First-principles data

formula	space group	system	functional	surface energy σ [J m⁻²]
(11-1)-oriented monoclinic Be2Sn2As3P surface	C2	-	DFT (r2SCAN)	0.86
AlN (aluminum nitride)	-	(10-10) facet	DFT (r2SCAN)	2.42